Q: What does HSE06 on r2SCAN+rVV10 geometries give for an isolated slab with 6 metal-atom layers built from bulk ferroelectric Pca21 HfO₂ in the (010) orientation (polar c axis, +3% in-plane biaxial strain, unpassivated) (remark: not checked against measurements; it may have no barrier to the lower form; only metastable; the k-mesh can miss a band edge)?
A: The E_ea relative to the bulk conduction-band edge (mean of both sides) is 2.82 eV.

Task: estimate the LAK on r2SCAN geometries result for S-doped InAs (F-43m, 6.25% of As sites substituted, 1.1×10²¹ cm⁻³) (neutral dopants in a periodic supercell, lattice constants fixed at the undoped r2SCAN+rVV10 values, without SOC) (remark: not checked against measurements).
Answer: carrier group velocity at the Fermi surface divided by that of the pristine host band, corrected for the array's zone folding 0.99, band-unfolding weight on the Fermi surface 87 %, S-derived fraction of the band at the Fermi level E_F 5.0 % and host band weight on the substitution site before doping (at the Fermi surface) 2.9 %

Task: estimate the PBEsol result for a 3-atom In cluster on bare TiN(111), ending in Ti (lowest flat-lying form) (remark: the slab's magnetism may be an artefact).
Answer: shortest In-In internuclear distance in the cluster 3.03 Å, d_min to surface Ti 2.86 Å, sum of the Bader charges of the cluster atoms -1.29 e, net spin magnetisation of the cluster by Hirshfeld partitioning 0.0 μ_B and metal–support adhesion energy of the whole cluster, with the free cluster held in its adsorbed shape (positive if bound) 7.36 eV

Task: estimate the r2SCAN+rVV10 result for the reaction nPrCOOH → C4H7O2* + H* (by C-H scission; nPrCOOH = butanoic acid) on bare Cu(111) (0.88 nm² cell).
Answer: d_TS(C–H) of the bond cleaved in the reaction 1.73 Å and lower bound for the imaginary normal-mode frequency of the first-order saddle point 955 cm^-1

Task: estimate the ωB97M-V//ωB97X-D3(BJ) result for the gas-phase dissociation nOctSH → CH3CH2CH2CH2CH2CH2CH2 + CH2SH (parent molecule: 1-octanethiol) (remark: not checked against measurements).
Answer: BDE at 0 K 3.52 eV

Q: What does harmonic transition-state theory on RPBE//rev-vdW-DF2 give for C₂H₂* → CHC* + H* on the Si-terminated tetragonal MoSi₂(112) surface?
A: The decadic logarithm of the forward rate coefficient in s⁻¹ at 200 °C is 4.1, the decadic logarithm of the forward rate coefficient in s⁻¹ at 300 °C is 5.8, the decadic logarithm of the forward rate coefficient in s⁻¹ at 400 °C is 6.9, the log10(k_rev/s⁻¹) at 300 °C, per site at unit coverages is 2.7 and the log10 of the fraction of gas-phase collisions with the surface that lead to reaction at 300 °C is 0.0.

Q: What does scalar-relativistic Hartree-Fock give for a pair of neutral Ne and Pb atoms in vacuum (lowest potential curve found, separated-atom asymptote set to zero) (remark: not checked against measurements; lacks spin-orbit coupling, which matters here)?
A: The two-body interaction energy at 2.6 Å separation is 0.219 eV and the two-body interaction energy at 2.8 Å separation is 0.108 eV.

Q: What does one-shot HSE06 on r2SCAN+rVV10 orbitals and geometries give for an isolated slab with 4 metal-atom layers built from bulk ferroelectric Pca21 Hf₀.₅Zr₀.₅O₂ in the (100) orientation (polar axis along c, alternating Hf and Zr planes, clean surfaces) (remark: this method missed its lab check; it may have no barrier to the lower form; only metastable; the k-mesh can miss a band edge)?
A: The ionization energy from the bulk VBM at the positive polar surface is 8.53 eV and the ionization energy from the bulk VBM at the negative polar surface is 8.58 eV.

Q: What does r2SCAN give for an O atom (bonded to 3 Ga; 2.85 Å from the defect) at interstitial H (charge -1; as H on metal; nearest metals In at 1.7 Å, Ga at 2.5 Å, Ga at 2.6 Å, Ga at 3.3 Å and Ga at 3.3 Å) in amorphous oxide with a metal composition of In:Ga:Zn = 2:2:1 (remark: such values missed their lab check; a learned potential made the glass; the structure isn't a minimum in HSE06; usually not the lowest form at this charge)?
A: The NQCC C_Q for ¹⁷O is 6.33 MHz and the electric-field-gradient (EFG) asymmetry η is 0.18.

Task: estimate the transition-state theory on r2SCAN+rVV10 result for methoxo(methyl)bis(methylcyclopentadienyl)hafnium adsorbed on bare cubic TaN(100), distorted (1.54 nm² supercell) (remark: not checked against measurements; a structure isn't fully relaxed; its electronic state is in doubt; the ideal slab's distortion is peculiar to this cell).
Answer: activation energy for molecular desorption from the Arrhenius equation at 250 °C 2.23 eV, log10 of the prefactor of molecular desorption in s⁻¹ at 250 °C 21.5, log10 of the rate coefficient for molecular desorption in s⁻¹ at 150 °C -5.1, log10 of the rate coefficient for molecular desorption in s⁻¹ at 250 °C 0.0, log10 of the rate coefficient for molecular desorption in s⁻¹ at 350 °C 3.4 and log10 of the rate coefficient for molecular desorption in s⁻¹ at 450 °C 5.9

Task: estimate the HSE06 band edges on the r2SCAN+rVV10 line-up result for a short-circuited capacitor of tetragonal P4mm BaTiO₃(001) with Ru-terminated RuAl(001) electrodes (16 cation planes thick, ending in TiO2 below and BaO above, CsCl-type RuAl strained to fit the film, abrupt single-domain model, polarized away from the top interface) (remark: this method missed its lab check; the electrode is strained by up to 5.9%; carriers spilled into the film in r2SCAN+rVV10, so barriers and fields reflect a pinned band edge, not the interface).
Answer: electron Schottky barrier height with polarization pointing away from the interface 0.28 eV, n-type SBH (polarization into the interface) 0.35 eV, hole barrier Φ_h at the interface with negative bound polarization charge 3.05 eV and hole SBH at the interface on the head side of the polarization vector 2.99 eV

Q: What does harmonic transition-state theory on rev-vdW-DF2 give for the elementary step CNH₂* + * → CNH* + H* on NbSi₂(10-12) with Si termination (remark: this method missed its lab check on barriers; the surface itself rearranges)?
A: The decadic logarithm of the forward rate coefficient in s⁻¹ at 200 °C is 4.6, the decadic logarithm of the forward rate coefficient in s⁻¹ at 300 °C is 6.1, the decadic logarithm of the forward rate coefficient in s⁻¹ at 400 °C is 7.2 and the log10(k_rev/s⁻¹) at 300 °C, per site at unit coverages is 1.4.

Task: estimate the r2SCAN-D4/SMD//B3LYP-D4 with 12 explicit outer waters result for the dissociation of aqueous [NbOCl₂(OH)(H₂O)₂] into H⁺ and [NbOCl₂(OH)₂(H₂O)]⁻ (remark: the same calculation in ωB97M-V/SMD missed its lab check; the method's mean absolute error on like measurements is 2.6 log units).
Answer: pKa (25 °C) 1.9

Task: estimate the r2SCAN ΔSCF on r2SCAN+rVV10 geometries result for a C atom (bonded to 3 H and C, and to Ti of the surface; one of 2 alike) of intact adsorbed GaEt3 on bare C54-TiSi2(001) (coverage 0.64 per nm²) (remark: not checked against measurements; the thin slab distorts; the surface is metastable, as it has a lower form; at best metastable, as a reacted form is lower).
Answer: C 1s binding energy shift relative to C bonded to 3 H and C in gas-phase triethylgallium, after adding the work function of the adsorbate-free surface -1.56 eV, initial-state part of the C 1s shift (relative to C bonded to 3 H and C in gaseous GaEt3, after adding the adsorbate-free surface's work function) 0.90 eV and final-state (screening) part of the C 1s shift (relative to C bonded to 3 H and C in gaseous GaEt3, after adding the adsorbate-free surface's work function) -2.46 eV

Task: estimate the r2SCAN ΔSCF on HSE06 geometries result for a Si atom (bonded to 4 O at 1.57 to 1.70 Å; 2.1 Å from the defect's centre; 1.2 Å into the amorphous SiO2 from the interface) at an O vacancy with added 2 H (charge +4; 0.8 Å into the amorphous SiO2 from the interface) in a stack of amorphous SiO₂ film on amorphous InGaZnO₄ (remark: atoms' shifts narrowly missed their lab check; one small model of the interface; includes a wider rearrangement of the stack; the passivant doesn't stay bonded at the defect; the frozen core made Si's shifts 12% too large in test molecules).
Answer: defect-induced shift in the Si 2p binding energy of the same atom 1.50 eV

Task: estimate the RPBE//rev-vdW-DF2 result for the reaction Mo((CH3)3CN)2(N(CH3)2)2* + O* → Mo((CH3)3CN)2(CH3NCH2)(N(CH3)2)* + OH* on Mo(110) precovered with 9.1 O per nm² (surface cell area 1.75 nm²) (remark: the clean surface's cell may differ in width).
Answer: ΔE_a,app (covered − clean), with gas-phase reference states 2.75 eV

Task: estimate the scalar-relativistic LDA result for a pair of neutral Li and Bi atoms in vacuum (lowest-energy state found, classical scattering from the repulsive branch, as a function of c.m. collision energy) (remark: not checked against measurements).
Answer: σ_m at 100 eV 2.45 Å², σ_m at 300 eV 1.32 Å², σ_m at 1000 eV 0.582 Å² and σ_m at 3000 eV 0.244 Å²

Q: What does rev-vdW-DF2 give for SiHCl(a) → SiH(a) + Cl(a) on the Rh(111) facet (remark: this method missed its lab check)?
A: The transition-state energy relative to the adsorbed reactant is 0.09 eV.

Task: estimate the PBEsol result for Li migration by the interstitial mechanism in wurtzite GaN (space group P63mc) (path: the lowest for long-range travel along one line, charge +1) (remark: not checked against measurements).
Answer: migration energy 1.12 eV, migration volume (positive if pressure raises the barrier) 1.6 Å³, dE_m/dε for in-plane biaxial strain, (001) plane (ε > 0 in tension) -88 meV/% and strain derivative of the migration barrier for uniaxial stress along [100] (tensile strain positive) -30 meV/%

Task: estimate the HSE06+D3(BJ)//r2SCAN+rVV10 result for Ti_6 cluster on the clean α-Al₂O₃(0001) surface (without surface reaction) (remark: the same calculation in r2SCAN+rVV10 missed its lab check; the program warned about an electronic state; the flat form isn't level).
Answer: energy of the heaped or upright form less the flat-lying form 0.03 eV

Task: estimate the B3LYP-D4/C-PCM with 12 explicit outer waters result for the aqueous [Mg(SO₄)(H₂O)₅] complex (octahedral, singlet, ligand bound by 1 sulfuryl O; ligand, in any protonation state: sulfate).
Answer: mean bond length from Mg to the ligand's sulfuryl O 2.093 Å, mean bond length ⟨Mg–O_w⟩ 2.108 Å, number of hydrogen bonds donated to outer-sphere water molecules 8 and number of hydrogen bonds donated to the solute by outer-shell water molecules 7

Q: What does PBE0-D3(BJ) on r2SCAN+rVV10 geometries give for one Ar atom in hydrogenated amorphous silicon carbonitride (SiCN:H) with 39% H (modelled as Si36N22C28H54) (at one cell's bottleneck, centred 2.05 Å from the nearest atom of the undisturbed glass, closest contact Ar to H 2.21 Å) (remark: not checked against measurements; the glass is a bond-switching model)?
A: The gas permeation barrier, taken as the maximum insertion energy along the easiest path through the glass with respect to the free gas is 0.58 eV and the migration barrier from the lowest-energy site to the highest saddle point on the most favorable path through the glass is 0.70 eV.

Task: estimate the r2SCAN+rVV10 result for Ca-substituted perovskite BaTiO₃ (7 Ca on Ba sites per 8 formula units) (one quasi-random cell, stress-free, space group Pm) (remark: not checked against measurements).
Answer: largest deviation of O from its ideal lattice site 0.43 Å

Q: What does r2SCAN+rVV10 give for Ce-substituted Pca2₁ Hf₀.₅Zr₀.₅O₂, 6.25% of cation sites (coherent with the (111) plane of the polar phase at -3% biaxial strain, in its own most stable orientation, one SQS supercell (Hf₁₅Zr₁₅Ce₂O₆₄))?
A: The Q_Bader(Ce), mean is 2.41 e, the Q_Bader(Hf), mean is 2.72 e, the Q_Bader(Zr), mean is 2.69 e and the Q_Bader(O), mean is -1.34 e.